DFT results

1. Ba2LaTaO6 (space group C2/m), Sc substituting for La, 1 in 4: DFT-HSE06 calculated largest energy gap near the Fermi level 4.878 eV, calculated energy of the lowest unoccupied state relative to the highest occupied state 4.878 eV
2. Y2Si2O7 (space group P43212, #96): DFT-PBEsol conduction-band effective mass 0.81 m0
3. HfMoO4 (space group Cmmm, #65), (100) surface plane, d_slab = 13.4 Å: DFT-r2SCAN magnetic moment 0.33 μB per atom
4. CsZnBr3 (space group C2/m): SevenNet-l3i5 (machine-learned potential) volume 40.7 Å³ per atom
5. Cs3AgO (space group P63/mmc, #194): DFT-PBEsol volume 38.6 Å³ per atom
6. Ca2Ag, (10-10) film, about 7 Å thick, with La for the outermost Ca: DFT-HSE06 calculated bandgap energy 0.00 eV
7. Co2PtNi8 (space group C2/m, #12), (100) surface plane, d_slab = 6.1 Å: DFT-PBEsol specific surface energy 3.00 J/m²
8. LaSc2Al2 (space group P4/mbm, #127), (100) surface plane, d_slab = 12.8 Å: GAM (remark: doubtful: it includes the strain energy of another functional's geometry) specific surface energy 1.71 J/m²
9. Pd7Ge (space group Fm-3m, #225), Ga substitutional on Ge (Ga(Ge)), 1-in-4 replacement: DFT-PBEsol energy of substitution -0.31 eV
10. Rh (space group Fm-3m, #225), vanadium substitutional, 6.25% V doping: vdW-DF3-opt2 average DOS within approximately ±0.4 eV of the Fermi level 1.286 states/eV per atom
11. Sr3Pd7In2 (space group C2/m, #12), neutral Pd vacancy defect (v(Pd)) (6-fold site), relative to the pure elements, supercell of 36 atoms: MACE-MPA-0 (machine-learned potential) E_form 1.68 eV
12. Hf15Te11Br (space group Cm): vdW-DF3-opt2 average DOS within approximately ±0.4 eV of the Fermi level 0.560 states/eV per atom
13. Pt3Sn2SeS9 (space group Cm, #8): HSE06+D3(BJ) calculated direct band gap 1.880 eV
14. SrAgBiSe3 (space group P21/m, #11), Sn substitutional on Bi (Sn(Bi)), 1-in-4 replacement: DFT-HSE06 energy of substitution 0.50 eV
15. In4N3P (space group P3m1, #156): AM05 average DOS within approximately ±0.4 eV of the Fermi level 0.083 states/eV per atom
16. Zr3AlC2 MAX phase (space group P63/mmc, #194), O substitutional on C (O(C)), 25% O doping: BLYP average DOS within approximately ±0.4 eV of the Fermi level 0.389 states/eV per atom